Calculated properties

We ran PET-OMat-S (machine-learned potential) on MnCuCo4Sn2 (P4/mmm) (-0.75% biaxial strain in the (001) plane) and found that its energy relative to the unstrained cell is 0.230 meV/atom and its mean in-plane stress, positive in tension is -0.350 GPa.
When a sheet of CdBr2 (+2% uniaxial strain in its plane, at right angles to a shortest lattice vector) is calculated with BLYP, the energy relative to the unstrained cell is 0.834 meV/atom and the uniaxial stress, positive in tension is 0.347 N/m.
When monoclinic MnNi10 (#12) (uniaxially strained by +1.2% along [010]) is calculated with SevenNet-0 (machine-learned potential), the energy relative to the unstrained cell is 0.664 meV/atom and the uniaxial stress, positive in tension is 1.664 GPa.
We ran MACE-MPA-0 (machine-learned potential) on monoclinic ordered GaSb0.25As0.75 (#8) (uniaxially strained by +3% along [001]) and found that its energy relative to the unstrained cell is 5.403 meV/atom and its uniaxial stress, positive in tension is 2.284 GPa.
We ran GGA-PBEsol on monoclinic As5Bi3Te6 (#6) ((001) in-plane biaxial strain of +1%) and found that its energy relative to the unstrained cell is 1.402 meV/atom and its mean in-plane stress, positive in tension is 0.800 GPa.
When VPd2 (Immm) (-2% biaxial strain in the (010) plane) is calculated with MEAM (force field), the energy relative to the unstrained cell is 6.637 meV/atom and the mean in-plane stress, positive in tension is -3.866 GPa.
We ran EAM (force field) on monoclinic Ag5Cu3 (#10) ((001) in-plane biaxial strain of -0.8%) and found that its energy relative to the unstrained cell is 0.870 meV/atom and its mean in-plane stress, positive in tension is -1.177 GPa.
When orthorhombic ordered Ga0.5Al0.5P0.5As0.5 (#25) ((001) in-plane biaxial strain of -3%, no out-of-plane cell relaxation) is calculated with MS2, the energy relative to the unstrained cell is 24.88 meV/atom and the mean in-plane stress, positive in tension is -6.499 GPa.